Computed values

DFT-PBEsol predicts that the band of the twist of GeH2 bonded to two Si (mixed with the wag of GeH2 bonded to two Si; one mode per cell) at the reacting site before the step H* + H* → H2(g) (with one atom from each of two neighbouring top atoms that aren't dimerised (SiH-H and GeH-H); each site atom also has an outer H) on H-capped (001) face of silicon with 2×1 periodicity (2.4 nm² cell) (remark: not checked against measurements) has a surface-normal component of the infrared intensity per cell of 0.0 km/mol.